Computed values

oxygen vacancy close to the Si(001)–SiO<sub>2</sub> interface in structural model 2, 5.2 Å into the amorphous SiO2 from interface 1, at a site bonded to 2 Si by HISS (remark: one site in one model; a metastable level in HSE06; the same calculation in HSE06 missed its lab check) → transition level above valence band of Si (+2/+1) 0.67 eV
interstitial H near the interface of Al2O3 on Si(001), 7.9 Å into the Si from interface 2, the lower (001) face of Si against Al2O3, bonded to 2 Si at charge +1, bonded to 1 Si at charge -1 by TASK (remark: one site in one model; a metastable level in HSE06; the same calculation in HSE06 missed its lab check) → transition level above valence band of Si (+1/0) 0.60 eV, transition level above valence band of Si (0/-1) 0.61 eV
Si dangling bond (backed by two Si and one O) with Sb in place of the Si near the interface of HfO2 on Si(001), 0.5 Å into the Si from interface 1, the upper (001) face of Si against HfO2 by HISS (remark: one site in one model; a metastable level in HSE06; the same calculation in HSE06 missed its lab check) → transition level above valence band of Si (-1/-2) 1.40 eV
a Si dangling bond (backed by three Si) near the interface of HfO2/nitrided SiO2 on Si(001), 0.5 Å into the Si from interface 4, the lower (001) face of Si against SiO2 by r²SCAN (remark: one site in one model; the same calculation in HSE06 failed its lab check) → transition level above valence band of Si (0/-1) 0.68 eV
vacant N site near the junction of Si<sub>4</sub>O<sub>5</sub>N<sub>2</sub> with the (001) surface of Si, 3.7 Å into the amorphous Si4O5N2 from interface 2, at a site bonded to 3 Si by HSE (remark: one site in one model; a metastable level; this method missed its lab check) → transition level above valence band of Si (0/-1) 0.83 eV, transition level below conduction band of Si (0/-1) 0.29 eV, transition level above valence band of amorphous Si4O5N2 (0/-1) 3.16 eV, transition level below conduction band of amorphous Si4O5N2 (0/-1) 2.84 eV
a Si vacancy near the interface of Si3N4 on Si(001), 9.3 Å into the Si from interface 2, at a site bonded to 4 Si by TASK (remark: one site in one model; one charge is only metastable; a nearby site is lower; a lower state of another sort isn't counted; the same calculation in HSE06 missed its lab check) → transition level above valence band of Si (+2/+1) -0.26 eV, transition level above valence band of Si (+1/0) -0.23 eV
vacant N site near the junction of Si<sub>2</sub>N<sub>2</sub>O with the (001) surface of Si, 1.7 Å into the amorphous Si2N2O from interface 2, at a site bonded to 3 Si by TASK (remark: one site in one model; a nearby site is lower; a lower state of another sort isn't counted; the same calculation in HSE06 missed its lab check) → transition level above valence band of Si (+1/0) 0.23 eV
O vacancy near the interface of Hf<sub>0.5</sub>Zr<sub>0.5</sub>O<sub>2</sub>/SiO<sub>2</sub> on the (001) surface of Si, 0.9 Å into the amorphous Hf0.5Zr0.5O2 from interface 3, the second interface of SiO2 with Hf0.5Zr0.5O2, at a site bonded to 1 Si + 2 Zr by HSE (remark: one site in one model; one charge is only metastable; the glass itself may hold the carrier; this method missed its lab check) → transition level above valence band of Si (0/-1) 1.31 eV, transition level below conduction band of Si (0/-1) -0.19 eV, transition level above valence band of amorphous Hf0.5Zr0.5O2 (0/-1) 4.59 eV, transition level below conduction band of amorphous Hf0.5Zr0.5O2 (0/-1) 0.72 eV, transition level above valence band of amorphous SiO2 (0/-1) 5.17 eV, transition level below conduction band of amorphous SiO2 (0/-1) 2.30 eV